DFT results

compound  symmetry  method  net magnetization [μB/atom]
rhombohedral LiPbBr3  R3c, No. 161  r2SCAN+rVV10  0.00